Simulation summary

According to r2SCAN, N3RuSr3 (P6_3/m) has a Ru 4d electron count per atom (filled states) of 6.3, a band center ε_4d − EF of occupied Ru states of -4.46 eV, a N 2p electron count per atom (filled states) of 4.4 and a band center ε_2p − EF of occupied N states of -3.94 eV. According to r2SCAN, EuHgPb (P6_3mc) has a Pb 6s electron count per atom (filled states) of 1.6, a band center ε_6s − EF of occupied Pb states of -9.09 eV, a Pb 6p electron count per atom (filled states) of 3.1 and a band center ε_6p − EF of occupied Pb states of -2.37 eV. At the r²SCAN+rVV10 level, C5H4N4O (C2/c) shows a C 2p electron count per atom (filled states) of 2.7, a VBM-referenced center of mass of the occupied C 2p partial DOS of -5.09 eV, a H 1s electron count per atom (filled states) of 0.6, a VBM-referenced center of mass of the occupied H 1s partial DOS of -6.22 eV, an O 2p electron count per atom (filled states) of 4.6 and a VBM-referenced center of mass of the occupied O 2p partial DOS of -4.22 eV. According to r2SCAN, Ga2In12Sn5 (C2/m) has a Ga 4p electron count per atom (filled states) of 2.1, a band center ε_4p − EF of occupied Ga states of -3.97 eV, a Sn 5s electron count per atom (filled states) of 1.5, a band center ε_5s − EF of occupied Sn states of -6.65 eV, a Sn 5p electron count per atom (filled states) of 2.4 and a band center ε_5p − EF of occupied Sn states of -2.95 eV. At the r²SCAN+rVV10 level, indium antimonide-I shows an In 5s electron count per atom (filled states) of 1.1, a VBM-referenced center of mass of the occupied In 5s partial DOS of -5.95 eV, an In 5p electron count per atom (filled states) of 1.9, a Sb 5s electron count per atom (filled states) of 1.5, a VBM-referenced center of mass of the occupied Sb 5s partial DOS of -9.35 eV and a Sb 5p electron count per atom (filled states) of 3.5. According to r²SCAN+rVV10, Tb6RhBr10 (P-1) has a Tb 5d electron count per atom (filled states) of 1.8, a VBM-referenced center of mass of the occupied Tb 5d partial DOS of -3.37 eV, a Rh 4d electron count per atom (filled states) of 8.1, a VBM-referenced center of mass of the occupied Rh 4d partial DOS of -3.22 eV, a Br 4p electron count per atom (filled states) of 5.4 and a VBM-referenced center of mass of the occupied Br 4p partial DOS of -5.27 eV. According to r²SCAN+rVV10, C8H7CoN3OS2 (P-1) has a Co 3d electron count per atom (filled states) of 7.3, a VBM-referenced center of mass of the occupied Co 3d partial DOS of -2.12 eV, a C 2p electron count per atom (filled states) of 2.6, a VBM-referenced center of mass of the occupied C 2p partial DOS of -5.49 eV, an O 2p electron count per atom (filled states) of 4.6 and a VBM-referenced center of mass of the occupied O 2p partial DOS of -4.57 eV. At the r2SCAN level, Li2PS4Tl (I-42m) shows a Tl 6s electron count per atom (filled states) of 1.9, a VBM-referenced center of mass of the occupied Tl 6s partial DOS of -3.81 eV, a Tl 6p electron count per atom (filled states) of 1.0, a P 3p electron count per atom (filled states) of 2.8, a S 3p electron count per atom (filled states) of 4.7 and a VBM-referenced center of mass of the occupied S 3p partial DOS of -2.60 eV.